DFT results

Compound & Symmetry & Case & Functional & Remark & Result & experimental value \\
\hline
barium copper sulfur fluoride & P4/nmm, No. 129 & - & DFT-LDA & - & direction-averaged hole mass mh (harmonic mean) 0.825 m_0 & - \\
3R-silver indium oxide & - & biaxially strained by +3.6% in the (0001) plane, cell otherwise fixed & GLLB-SC & doubtful & direction-averaged hole mass mh (harmonic mean) 1.869 m_0 & - \\
2H-tin disulfide & - & biaxially strained by -1% in the (0001) plane & PBE+D3(BJ) & - & direction-averaged hole mass mh (harmonic mean) 0.840 m_0; shear modulus (VRH average) 23.53 GPa; Young's modulus (Voigt–Reuss–Hill average) 58.48 GPa; elastic constant C11 134.9 GPa; elastic constant C12 35.94 GPa & - \\
O1 P2 Si2 & Cmc21, No. 36 & - & GGA-PBEsol & - & direction-averaged hole mass mh (harmonic mean) 0.693 m_0; shear modulus (VRH average) 36.73 GPa; Young's modulus (Voigt–Reuss–Hill average) 81.96 GPa; Poisson's ratio (Hill) 0.116; vL (polycrystal) 5.845 km s⁻¹ & - \\
LiAgCl2 & P4/mmm & - & GGA-PBEsol & - & direction-averaged hole mass mh (harmonic mean) 0.628 m_0; shear modulus (VRH average) 13.09 GPa; Young's modulus (Voigt–Reuss–Hill average) 35.90 GPa; highest Gamma-point phonon wavenumber of the calculated cell 211.5 cm^-1; energy of mixing ΔE_mix (reference states: AgCl and LiCl, both in space group Fm-3m) 26.86 meV per atom; Poisson's ratio (Hill) 0.371 & - \\
zinc silicon nitride & P3m1, No. 156 & - & PBEsol+U & - & direction-averaged hole mass mh (harmonic mean) 0.720 m_0 & - \\
vacancy-ordered double perovskite Cs2SnCl6 & Fm-3m & - & AM05 & doubtful & direction-averaged hole mass mh (harmonic mean) 2.132 m_0 & - \\
C2 Ca1 Cd1 O6 & R-3, No. 148 & lattice fixed to that of CaMgC2O6 & GGA-PBE & - & direction-averaged hole mass mh (harmonic mean) 1.807 m_0 & - \\
copper gallium sulfide & R-3m, No. 166 & - & vdW-DF-cx & - & direction-averaged hole mass mh (harmonic mean) 0.618 m_0 & CuGaS2 (chalcopyrite, I-42d): hole mass = 0.69 m_e \\
rock-salt calcium selenide & Fm-3m, No. 225 & biaxially strained by -1% in the (001) plane & GGA-PBE & - & direction-averaged hole mass mh (harmonic mean) 0.385 m_0 & - \\
Be1 Cd1 S1 Se1 & P3m1, No. 156 & - & GGA-PBEsol & - & direction-averaged hole mass mh (harmonic mean) 0.352 m_0; shear modulus (VRH average) 25.32 GPa; Young's modulus (Voigt–Reuss–Hill average) 66.97 GPa; elastic constant C11 83.99 GPa; elastic constant C12 43.65 GPa & - \\
CdPbS2 & P-4m2 & - & GLLB-SC & - & direction-averaged hole mass mh (harmonic mean) 0.862 m_0 & - \\